monoclinic HfO2 (P21/c), Si_Hf-Lu_Hf, charge 0, spin 1/2, about C1 symmetry, nucleus: Lu with 7 O at 2.13 to 2.85 Å, part of the defect, 4.64 Å from the atom with the most spin / DFT-HSE06 (remark: a lower, rearranged state exists; the isotropic part lacks core polarization) / smallest in absolute value of the three ¹⁷⁵Lu principal hyperfine couplings 4.46 MHz / principal ¹⁷⁵Lu hyperfine value (middle in size) 4.69 MHz / principal ¹⁷⁵Lu hyperfine value (largest in size) 13.3 MHz